Calculated properties

With r2SCAN, we obtain for Y5PdS4 (C2/m) a 4d-projected local density of states at the Fermi level per eV per yttrium atom of 0.68, a 4d-projected local density of states at the Fermi level per eV per palladium atom of 0.098 and a 3p-projected local density of states at the Fermi level per eV per sulfur atom of 0.072.
With r2SCAN, we obtain for BaSrCu2Sn4 (Amm2) a 5d-projected local density of states at the Fermi level per eV per barium atom of 0.40, a 4d-projected local density of states at the Fermi level per eV per strontium atom of 0.37, a 3d-projected local density of states at the Fermi level per eV per copper atom of 0.13, a 5s-projected local density of states at the Fermi level per eV per tin atom of 0.049 and a 5p-projected local density of states at the Fermi level per eV per tin atom of 0.42.